Computed values

| compound | symmetry | method | remark | result |
|---|---|---|---|---|
| indium niobate | I4₁/a, tetragonal | PBEsol | doubtful: the cell is unstable against strain in DFT | elastic stiffness c11 251.0 GPa; elastic stiffness c12 190.7 GPa; elastic stiffness c13 88.52 GPa; elastic stiffness c33 188.0 GPa; elastic stiffness c44 5.63 GPa |
| BaPtTe | P6₃/mmc, hexagonal | PBEsol | - | volume 28.1 Å^3/atom |